{"compound": "ordered Mg0.5Zn0.5O", "space_group": "#156", "system": "(0001)-plane biaxial strain: +3%", "method": "GW (G0W0@PBE)", "computed band gap Eg [eV]": 3.31, "expt.": "Mg0.5Zn0.5O (alloy): band gap = 4.5 eV (film, metastable solid solution)"}
{"compound": "rubidium indium sulfide (RbInS2)", "space_group": "#122", "method": "PET-OMAD-S (machine-learned potential)", "formation energy [eV atom⁻¹]": -0.92}
{"compound": "Ga6P5As", "space_group": "Pmm2", "system": "+1.6% biaxial strain in the (100) plane, other dimensions held", "method": "HSE06@PBE", "computed direct gap Eg,dir [eV]": 1.725}
{"compound": "ordered Mg0.75Cd0.125Zn0.125O", "space_group": "#10", "system": "(010)-plane biaxial strain: +1%", "method": "GGA-PBEsol", "computed band gap Eg [eV]": 2.60}
{"compound": "ordered Al0.5In0.5N", "space_group": "#160", "system": "(0001)-plane biaxial strain: +1%", "method": "PET-OMAD-S (machine-learned potential)", "strain energy [meV atom⁻¹]": 2.478, "average in-plane stress (tensile positive) [GPa]": 3.061}
{"compound": "ordered In0.5Ga0.5P", "space_group": "#166", "method": "GGA-PBEsol", "cell volume per atom [Å³/atom]": 18.4}
{"compound": "tetragonal lanthanum oxyfluoride", "system": "-2.4% strain applied along the [110] axis", "method": "MACE-MPA-0 (machine-learned potential)", "strain energy [meV atom⁻¹]": 4.994, "stress along the uniaxial loading direction (positive for tension) [GPa]": -4.066}
{"compound": "PbGeSi2O8", "space_group": "#5", "method": "GGA-PBEsol", "⟨dNN⟩ (Pb site, 4-fold coordination) [Å]": 2.067}
{"compound": "B1 zirconium mononitride", "method": "GGA-PBE", "DOS within ~0.2 eV of EF [states/eV per atom]": 0.326, "Fermi-surface average of vF [10⁵ m/s]": 10.36}
{"compound": "strontium disilicide", "space_group": "#166", "method": "DFT-LDA", "lowest Γ-point phonon frequency excluding acoustic modes (imaginary reported as negative) [cm⁻¹]": 96.09}
{"compound": "ordered NbS0.5Se0.5Te", "space_group": "#156", "method": "GGA-PBEsol", "remark": "doubtful: it includes the strain energy of another functional's geometry", "formation energy [eV atom⁻¹]": -0.67}
{"compound": "barium tin oxide (BaSn3O4)", "system": "two-dimensional (2D) nanosheet", "method": "r²SCAN+D3(BJ)", "computed direct gap Eg,dir [eV]": 2.157}
{"compound": "Cd2ZnSTe2", "space_group": "#156", "method": "RPBE", "formation energy [eV atom⁻¹]": -0.44}
{"compound": "intermetallic Co7Ni", "space_group": "#25", "system": "(001) in-plane biaxial strain of +1.5%, no out-of-plane cell relaxation", "method": "WC", "DOS within ~0.2 eV of EF [states/eV per atom]": 0.889, "spin polarization P close to the Fermi level [%]": -63.50, "maximum local spin moment [Bohr magnetons]": 1.706}
{"compound": "ordered SnZr0.5Hf0.5O3", "space_group": "#123", "method": "HSE06@PBE", "computed direct gap Eg,dir [eV]": 2.773}
{"compound": "lutetium aluminum niobium oxide (Lu4AlNbO10)", "space_group": "#9", "system": "(001) in-plane biaxial strain of +4.5%, no out-of-plane cell relaxation", "method": "r²SCAN+D3(BJ)", "hole effective mass (harmonic mean over directions) [m0]": 6.567}